DFT results

Task: estimate the RPBE on r2SCAN geometries result for Be diffusing by the vacancy mechanism in molybdenum phosphide in P-6m2 (substitutional on the P site, paired with V_P) (remark: the same calculation in r2SCAN missed its lab check).
Answer: diffusion activation energy at constant vacancy concentration 2.00 eV

Task: estimate the RPBE on r2SCAN geometries result for Ga migration by the vacancy mechanism in RuAl in Pm-3m (on Ru's site, paired with a vacancy of Ru) (remark: the same calculation in r2SCAN missed its lab check; an upper bound).
Answer: diffusion activation energy at constant vacancy concentration 2.02 eV

Q: What does r2SCAN give for Ga migration by the vacancy mechanism in Ni3Si in Pm-3m (on Ni's site, paired with a vacancy of Ni) (remark: this method missed its lab check; an upper bound)?
A: The diffusion activation energy at constant vacancy concentration is 0.89 eV.

Q: What does optB86b-vdW on r2SCAN geometries give for Ge diffusing by the vacancy mechanism in rhodium aluminide in Pm-3m (substitutional on the Rh site, paired with V_Rh) (remark: the same calculation in r2SCAN missed its lab check; an upper bound)?
A: The diffusion activation energy at constant vacancy concentration is 3.08 eV.

Task: estimate the PBEsol on r2SCAN geometries result for Ir diffusing by the vacancy mechanism in Ru2Al3 in I4/mmm (substitutional on the Al site, paired with V_Al) (remark: the same calculation in r2SCAN missed its lab check; an upper bound).
Answer: diffusion activation energy at constant vacancy concentration 0.58 eV

Task: estimate the PBEsol on r2SCAN geometries result for Fe migration by the vacancy mechanism in V2AlC in P63/mmc (on Al's site, paired with a vacancy of Al) (remark: the same calculation in r2SCAN missed its lab check).
Answer: diffusion activation energy at constant vacancy concentration 1.02 eV

Q: What does PBEsol on r2SCAN geometries give for Sn diffusing by the vacancy mechanism in Ti2CN in I41/amd (ordered compound, not a random alloy, X_Ti–V_Ti pair (X = migrating atom)) (remark: the same calculation in r2SCAN missed its lab check)?
A: The diffusion activation energy at constant vacancy concentration is 4.14 eV.

Task: estimate the r2SCAN result for In diffusing by the vacancy mechanism in platinum dialuminide in Fm-3m (substitutional on the Al site, paired with V_Al) (remark: this method missed its lab check).
Answer: diffusion activation energy at constant vacancy concentration 0.82 eV

Q: What does RPBE on r2SCAN geometries give for Bi migration by the vacancy mechanism in NbN in P-6m2 (on Nb's site, paired with a vacancy of Nb) (remark: the same calculation in r2SCAN missed its lab check)?
A: The diffusion activation energy at constant vacancy concentration is 2.36 eV.

Task: estimate the RPBE on r2SCAN geometries result for In diffusing by the vacancy mechanism in molybdenum disilicide in I4/mmm (substitutional on the Si site, paired with V_Si) (remark: the same calculation in r2SCAN missed its lab check; may not be converged with the cell's size).
Answer: diffusion activation energy at constant vacancy concentration 0.54 eV

Task: estimate the PBEsol on r2SCAN geometries result for Sc diffusing by the vacancy mechanism in Ti2AlC in P63/mmc (substitutional on the Al site, paired with V_Al) (remark: the same calculation in r2SCAN missed its lab check; a structure wasn't relaxed in its final electronic state).
Answer: diffusion activation energy at constant vacancy concentration 0.98 eV

Task: estimate the RPBE on r2SCAN geometries result for Ir migration by the vacancy mechanism in NiSi2 in Fm-3m (starting from Ir on Si's site and a vacancy of Si, whose lowest pair has Ir moved to Ni's site) (remark: the same calculation in r2SCAN missed its lab check; may not be converged with the cell's size; an upper bound).
Answer: diffusion activation energy at constant vacancy concentration 1.28 eV

Task: estimate the optB86b-vdW on r2SCAN geometries result for Mn diffusing by the vacancy mechanism in Ti2AlN in P63/mmc (substitutional on the Al site, paired with V_Al) (remark: the same calculation in r2SCAN missed its lab check).
Answer: diffusion activation energy at constant vacancy concentration 0.79 eV

Task: estimate the RPBE on r2SCAN geometries result for V migration by the vacancy mechanism in MoN in Pnma (on Mo's site, paired with a vacancy of Mo, axes b < c < a) (remark: the same calculation in r2SCAN missed its lab check; the perfect host can distort, which makes this less sure).
Answer: diffusion activation energy at constant vacancy concentration 2.28 eV

Q: What does PBEsol on r2SCAN geometries give for K diffusing by the vacancy mechanism in titanium monosilicide in Pnma (on the Si site, paired with a V_Si, axes b < c < a) (remark: the same calculation in r2SCAN missed its lab check; an upper bound)?
A: The diffusion activation energy at constant vacancy concentration is 0.75 eV.

Q: What does optB86b-vdW on r2SCAN geometries give for Hf migration by the vacancy mechanism in IrSi in Pnma (on Ir's site, paired with a vacancy of Ir, axes b < a < c) (remark: the same calculation in r2SCAN missed its lab check)?
A: The diffusion activation energy at constant vacancy concentration is 2.38 eV.

Q: What does RPBE on r2SCAN geometries give for Hf migration by the vacancy mechanism in TiB2 in P6/mmm (on Ti's site, paired with a vacancy of Ti) (remark: the same calculation in r2SCAN missed its lab check; may not be converged with the cell's size)?
A: The diffusion activation energy at constant vacancy concentration is 6.30 eV.

Q: What does r2SCAN give for Cd diffusing by the vacancy mechanism in tantalum carbide in Fm-3m (substitutional on the C site, paired with V_C) (remark: this method missed its lab check)?
A: The diffusion activation energy at constant vacancy concentration is 3.00 eV.